Computed values

At the r2SCAN on HSE06 geometries level, Mg_Al–H_i in theta-alumina (charge -1, spin 1/2, on the Al site with 6 O at a mean 1.93 Å, about C1 symmetry, nucleus: O with 3 Al at 1.76 to 1.82 Å, 2.52 Å from the atom with the most spin) (remark: this charge is never the stable one) shows an oxygen-17 quadrupole coupling constant (QCC) of 3.38 MHz and a Voronoi atomic spin population ρ of 0.043 electrons.